Compound; System; Theory; Remark; Segregation energy from a substitutional site in bulk Ir (negative if bound) [eV]
Cl in the symmetric tilt Σ3(111)/[1-10] GB of fcc Ir; Ir substitutional site, 2.0 Å off the boundary plane, 1 solute/0.77 nm²; r2SCAN meta-GGA; this method missed its lab check; -0.11